Crystal & Space group & Case & Functional & Result \\
\hline
Zn2SSe & P3m1 & ε_[0001] = +1.5%, uniaxial & PBE0 & calculated lowest direct band-gap energy E_dir 3.229 eV \\
HfPdAgAl & F-43m & - & HISS & density of states N(E) averaged over approximately EF ± 0.2 eV 0.278 states/eV per atom; avg. Fermi velocity vF 6.852 10⁵ m/s \\